DFT results

Compound, Space group, Theory, Volume-normalized absorption cross section of a small nanosphere in water (400–700 nm) [μm²/μm³], Volume-normalized absorption cross section of a small nanosphere in water (700–1350 nm) [μm²/μm³]
Mo3NbTa2, P4/mmm, DFT (r2SCAN), 13, 4.0
AgIrSc4, F-43m, DFT (r2SCAN), 17, 4.9
SnZrAgS4, Imma, DFT (r2SCAN), 11, 3.1
AuNiLaGe2, P4/nmm, DFT (r2SCAN), 17, 7.1
AlPt6Ti, P4/mmm, DFT (r2SCAN), 7.8, 2.7
ZrGaSe, I4/mmm, DFT (r2SCAN), 13, 7.0
Au4Li15, I-43d, DFT (r2SCAN), 25, 3.2
ZnCu3Nb2, P63/mmc, DFT (r2SCAN), 14, 3.8
Zn2Ca3Ge3, Cmcm, DFT (r2SCAN), 9.4, 3.1
Sr3Pd6Ga2, Im-3m, DFT (r2SCAN), 24, 7.0
La3YNi8, R3m, DFT (r2SCAN), 12, 4.3
ThCo, Cmcm, DFT (r2SCAN), 11, 3.6
AuTe2Br, Cm, r2SCAN+rVV10, 16, 2.4
BiCdSb, P3m1, r2SCAN+rVV10, 8.3, 1.9
MgLa6Te8, Fm-3m, r2SCAN+rVV10, 5.7, 18
Pt7Ti3, C2/m, DFT (r2SCAN), 7.3, 3.1
BaAu2Zn3, C2/m, DFT (r2SCAN), 22, 3.6
CaLaPd4, F-43m, DFT (r2SCAN), 16, 4.5
Mg5HfAu6, Immm, DFT (r2SCAN), 18, 2.6
FeMnN2, I-42d, DFT (r2SCAN), 15, 7.7
Cu4Ru2La3, C2/m, DFT (r2SCAN), 13, 3.9
GaBaSi, P-6m2, DFT (r2SCAN), 12, 7.6
HfZrCTe, R3m, DFT (r2SCAN), 13, 5.6
Mg3Sc, P63/mmc, DFT (r2SCAN), 20, 5.2
CuCoZr2Ge2, P3m1, DFT (r2SCAN), 10, 3.0
Zn5Au4Ag2, C2/m, DFT (r2SCAN), 15, 1.6
Zr2NiSe4, Cm, DFT (r2SCAN), 12, 5.1
Tl2MgSc, P4/mmm, DFT (r2SCAN), 16, 3.2
Zr6ON5, C2/m, DFT (r2SCAN), 42, 1.6
GaCu4Pt, P-3m1, DFT (r2SCAN), 27, 3.2
La3O2N, Fddd, DFT (r2SCAN), 47, 4.5
Zn2Mg5Sr, Immm, DFT (r2SCAN), 14, 3.8